DFT results

Formula, Case, Functional, Remark, Result
AlN(10-10) slab with each top Al terminated by a single NH2 and each top N by a single H, "W atom (in F5W; bonded to 5 F, and to 2 N of the surface) of reacted WF6 (split into F5H2NW (with NH2 from the slab, on N) and F (on Al)), surface coverage 1.08 nm⁻²", r2SCAN ΔSCF on r2SCAN+rVV10 geometries, not checked against measurements; other products may be lower; less sure for a transition metal in a compound, initial-state contribution to the W 4f7/2 core-level shift relative to W bonded to 6 F in gas-phase WF6 -2.82 eV
"the aqueous oxidation of the Ge-Ge bond of Ge(OH)2-Ge on an edge of a ten-atom cage cut from germanium and capped with H, as on a (100) face (a cluster model of germanium) by H2O2", "3 further explicit waters, etchant at 1 mol/L, one-step oxidation", ωB97M-V/C-PCM//B3LYP-D4, this method missed its lab check; the change with temperature is unreliable; ωB97M-V's barriers for Ge and SiGe are far above those from measured etch rates, "log10 k (Eyring, per bond, k in s⁻¹, 80 °C, 1 M etchant) -7.8"
"indium zinc oxide (amorphous, 1 In per 5 Zn)", "O atom (bonded to 4 Zn; 3.48 Å from the defect) at interstitial H (charge -1; as a hydroxyl; nearest metals Zn at 2.4 Å, Zn at 2.5 Å, Zn at 2.7 Å, Zn at 2.8 Å and Zn at 2.8 Å)", DFT-r2SCAN, "such values missed their lab check; a learned potential made the glass; it may ionize in a larger cell; metals trap two of the electrons, and in HSE06 such forms are almost never as stable as charge +1", ¹⁷O QCC (C_Q) 1.88 MHz; EFG asymmetry parameter η 0.51
4H-SiC (P63mc) with O on 2.78% of the Si sites (1.3×10²¹ cm⁻³), "periodic array of neutral dopants, site beside 4 C (hexagonal), at the undoped r2SCAN lattice, site symmetry m, no spin-orbit coupling", HSE06 on r2SCAN geometries, "not checked against measurements; another form is close in energy, and other methods may prefer it", "rms electron–impurity matrix element times supercell volume at momentum transfer 0.79 Å⁻¹, 0.40 eV from the band edge 54 eV Å³"